Simulation summary

Calculations on the (110) surface of Nb5Mo4Ru in P4/mmm (9.0 Å film) with HSE06 yield a work function of 4.54 eV. Calculations on the (001) surface of Ti5O2 in C2/c (13.4 Å film) with HSE06 yield a work function of 2.92 eV.